DFT results

formula	space group	system	theory	remark	result	measured
rhombohedral ZnTlAlO₄	R3m	-	PW91	doubtful	directionally averaged hole effective mass (harmonic mean) 2.132 m₀	-
monoclinic ordered Mg₀.₂₅Zn₀.₇₅O	Cm	(100) in-plane biaxial strain of -1.2%	DFT (PBEsol)	-	longest Zn–X distance (X = first-shell neighbor) 1.980 angstrom; relative change in the (100) interplanar spacing 1.238 %	-
tetragonal distrontium rhodate	I4/mmm	-	DFT (PBE)	-	N(E) within ~0.2 eV of E_F 0.438 states/eV per atom; electron spin polarization in an energy window around E_F -39.10 %; largest on-site spin moment 0.637 μ_B	-
trigonal Pb₂Si₆CGe₇	P3m1	at 1.5 GPa	DFT (PBEsol)	-	volume change -2.005 %	-
zincblende gallium(III) arsenide	-	-	DFT-LDA	doubtful: the gap is so narrow that the bands may be crossed or inverted	theoretical lowest direct band-gap energy E_dir 0.139 eV	band gap 1.43 eV (sphalerite, at Γ)
MgCd2ZnS4	P3m1	-	r2SCAN meta-GGA	-	directionally averaged hole effective mass (harmonic mean) 0.533 m₀	-
monoclinic ordered Ti₀.₅Zr₀.₅Te₂	P2/m	-	rev-vdW-DF2	-	average volume per atom 28.1 Å3/atom	-
orthorhombic Cd₂ZnS₃	Imm2	-	DFT (PBE)	-	average volume per atom 23.9 Å3/atom	-
orthorhombic ordered RbAg₄Te₁.₅Se₁.₅	Pmm2	-	DFT (PBEsol)	-	average volume per atom 25.1 Å3/atom	-
In2Au2O3S3	C2	+2% biaxial strain in the (100) plane, other dimensions held	PW91	-	theoretical bandgap 0.33 eV	-
rhombohedral ordered Ge₀.₁₂₅Si₀.₈₇₅	R3	under +1.12% shear between [1-100] and [0001]	GFN1-xTB (tight binding)	-	N(E) within ~0.2 eV of E_F 0.119 states/eV per atom; elastic strain energy 0.365 meV per atom; τ 0.506 GPa	-
LaPb2TaO6	C2/m	-	DFT (PBEsol)	-	smallest first-neighbour distance of oxygen 1.976 angstrom; longest O–X distance (X = first-shell neighbor) 2.016 angstrom	-